r2SCAN gives Sr2Pd3Sb2As [Immm, orthorhombic] a shortest Pd–As bond length of 2.46 Å, a shortest Pd–Sb bond length of 2.64 Å, a shortest Sr–Pd bond length of 3.22 Å and a shortest Sr–As bond length of 3.31 Å.